Computed values

| formula | symmetry | case | method | remark | CBM effective mass [m0] |
|---|---|---|---|---|---|
| Ge2TeSe | - | sheet, -1% uniaxial strain along a shortest lattice vector | DFT (PBE) | doubtful | 0.17 |
| orthorhombic boron nitride (BN) | No. 42 | -3% uniaxial strain along [010], other dimensions held | GFN1-xTB (tight binding) | - | 0.93 |
| triclinic Si3GeN4SeO | No. 1 | +0.75% biaxial strain in the (100) plane | revTPSS | - | 0.43 |
| trigonal CdZnSSe | No. 156 | +1.5% biaxial strain in the (0001) plane | PBEsol+D3 | - | 0.10 |
| cubic Cs3YBr6 | No. 225 | at 3 GPa | DFT (PBEsol) | doubtful: the result may have an error that comes from the set-up or the analysis | 0.61 |
| tetragonal SrBaTi2O6 | No. 123 | -2% biaxial strain in the (001) plane | DFT (PBEsol) | - | 0.55 |
| monoclinic Ge4N4OS | No. 8 | -2% biaxial strain in the (001) plane | DFT-LDA | - | 0.30 |
| rhombohedral ordered Ge0.25Si0.75 | No. 160 | - | DFT (PBEsol) | - | 0.27 |
| SnSi3O8 | Fmm2 | - | DFT (PBEsol) | - | 0.88 |
| trigonal Al2CS | No. 156 | -0.8% biaxial strain in the (11-20) plane | SCAN | - | 0.38 |
| thortveitite-type cadmium pyroarsenate | - | - | DFT-LDA | - | 0.26 |
| tetragonal SnZnO2 | No. 99 | at 4.5 GPa | optB88-vdW+U | - | 0.42 |
| hexagonal ordered W0.75Mo0.25S2 | No. 187 | - | rev-vdW-DF2 | doubtful | 0.60 |
| K2NaCl3 | I4/mmm | -3% biaxial strain in the (001) plane, other dimensions held | DFT (PBE) | - | 0.44 |
| CuAu-ordered GaAs0.5P0.5 | - | -3% biaxial strain in the (001) plane | DFT (PBEsol) | - | 0.32 |
| Ga2Al2P3As | Pm | - | DFT-LDA | - | 0.37 |
| rhombohedral NaKTa2O6 | No. 146 | at 2 GPa | AM05 | - | 0.41 |
| monoclinic Cd3ZnS2Se2 | No. 6 | +0.75% uniaxial strain along [010] | DFT (PBE) | - | 0.09 |
| rhombohedral SnGeSeTe | No. 160 | +2.25% shear strain between [0001] and [1-100] | r2SCAN meta-GGA | - | 0.18 |
| trigonal ordered Cd0.5Zn0.5Te | No. 156 | - | DFT (PBE) | - | 0.06 |
| monoclinic ordered Ga0.25Al0.75N | No. 6 | +1.2% shear strain between [100] and [010] | r2SCAN meta-GGA | - | 0.29 |
| MgSnO2 | P4mm | - | rev-vdW-DF2 | - | 0.63 |
| tetragonal lead scandium niobate (Pb2ScNbO6) | No. 123 | - | DFT-LDA | doubtful | 0.44 |
| trigonal AlBN2 | No. 156 | -3% biaxial strain in the (0001) plane | DFT (PBEsol) | - | 0.99 |
| Sr2HfTiO6 | Pmm2 | +1.5% shear strain between [010] and [100] | DFT (PBEsol) | - | 1.50 |
| orthorhombic NbW2ReS8 | No. 25 | +0.8% uniaxial strain along [001] | DFT (PBEsol) | doubtful | 0.68 |
| monoclinic SnCSi2O8 | No. 5 | -1.5% biaxial strain in the (010) plane | PBE+D3(BJ) | - | 0.65 |
| rhombohedral Zn2HfSiO6 | No. 146 | - | PBE+U | - | 0.37 |
| Zr2GeSiO8 | P3 | -0.75% uniaxial strain along [11-20] | DFT (PBEsol) | - | 0.80 |
| half-Heusler ScNiSb | - | - | DFT (PBEsol) | doubtful: the gap is so narrow that the bands may be inverted | 0.81 |
| Sb2SeTe2 | - | 2D slab, +0.75% biaxial strain in its plane | r2SCAN meta-GGA | - | 0.13 |
| tetragonal Hf2SnSiO8 | No. 119 | -4.5% biaxial strain in the (110) plane | DFT (PBEsol) | - | 0.55 |